Computed values

compound	system	method	remark	binding energy to the surface (negative if bound) [eV]
WOCl4 adsorbed on Si-terminated tetragonal WSi2(112) precovered with 4.8 CH3 per nm²	periodic surface cell of 1.24 square nanometres	rev-vdW-DF2	this method missed its lab check on clean surfaces; includes a transfer of charge that depends on the cell, and is probably overstated	-0.77